Calculated properties

Calculations on gaseous BH(OH2) (name: aquahydridoboron) with CCSD(T)//ωB97X-D3(BJ) (remark: not checked against measurements; more diffuse functions might bind the anion more) yield an anion vertical detachment energy (the anion is in loosely held pieces) of -0.07 eV. With B2GP-PLYP-D3(BJ)//ωB97X-D3(BJ), we obtain for gaseous BMe2(NH3) (name: amminedimethylboron) (remark: not checked against measurements; the ion is at best metastable) an anion vertical detachment energy (the anion is in loosely held pieces) of 0.51 eV. Calculations on gaseous BrNO (name: nitrosyl bromide) with PBE0-D3(BJ)//ωB97X-D3(BJ) (remark: not checked against measurements; not a one-electron transition, so may not be a spectrum's first strong band) yield an anion vertical detachment energy (the anion is in loosely held pieces) of 3.14 eV. With ωB97M-V//ωB97X-D3(BJ), we obtain for gaseous Ta(O)Me (name: methyloxotantalum) (remark: not checked against measurements; spin-contaminated; lacks the spin-orbit correction) an anion vertical detachment energy of 1.27 eV. With ωB97M-V//ωB97X-D3(BJ), we obtain for gaseous Ni(MeCp)2 (name: bis(methylcyclopentadienyl)nickel) (remark: not checked against measurements; the double hybrid and the other functionals disagree) an anion vertical detachment energy of 1.46 eV. Calculations on gaseous CF3Cl (name: chlorotrifluoromethane) with B2GP-PLYP-D3(BJ)//ωB97X-D3(BJ) (remark: not checked against measurements; spin-contaminated) yield an anion vertical detachment energy (the anion is much stretched) of 3.43 eV. With ωB97M-V//ωB97X-D3(BJ), we obtain for gaseous BMe(AsH3) (name: (arsine)(methyl)boron) (remark: not checked against measurements; the ion is at best metastable) an anion vertical detachment energy of 0.59 eV. Calculations on gaseous Ir(acac) (name: (acetylacetonato)iridium) with PBE0-D3(BJ)//ωB97X-D3(BJ) (remark: not checked against measurements; a ground state's spin is unsure; not a one-electron transition, so may not be a spectrum's first strong band) yield an anion vertical detachment energy of 1.36 eV. Calculations on gaseous IrI(CO) (name: carbonyliodoiridium) with ωB97M-V//ωB97X-D3(BJ) (remark: not checked against measurements; probably a little low, as the bonds to iodine come out too short) yield an anion vertical detachment energy of 3.37 eV. Calculations on gaseous WCp (name: (cyclopentadienyl)tungsten) with B2GP-PLYP-D3(BJ)//ωB97X-D3(BJ) (remark: not checked against measurements; a ground state's spin is unsure; spin-contaminated) yield an anion vertical detachment energy of 0.69 eV. Calculations on gaseous SiF4 (name: silicon tetrafluoride) with ωB97M-V//ωB97X-D3(BJ) (remark: not checked against measurements; the ion is at best metastable) yield an anion vertical detachment energy of 2.18 eV. With PBE0-D3(BJ)//ωB97X-D3(BJ), we obtain for gaseous c-C5HF7 (name: 1,3,3,4,4,5,5-heptafluorocyclopentene) (remark: not checked against measurements) an anion vertical detachment energy of 1.90 eV. Calculations on gaseous MnH (name: manganese monohydride) with r2SCAN-D4//ωB97X-D3(BJ) (remark: not checked against measurements) yield an anion vertical detachment energy of 0.72 eV. Calculations on gaseous Mn(MeCp)(CO)3 (name: tricarbonyl(methylcyclopentadienyl)manganese) with ωB97M-V//ωB97X-D3(BJ) (remark: not checked against measurements; the double hybrid and the other functionals disagree; a structure keeps a stray imaginary mode; the ion is at best metastable) yield an anion vertical detachment energy of 0.97 eV. Calculations on gaseous B(PH3) (name: (phosphine)boron) with r2SCAN-D4//ωB97X-D3(BJ) (remark: not checked against measurements) yield an anion vertical detachment energy of 1.09 eV. With PBE0-D3(BJ)//ωB97X-D3(BJ), we obtain for gaseous Zr(OEt)2 (name: diethoxozirconium) (remark: not checked against measurements) an anion vertical detachment energy of 0.58 eV.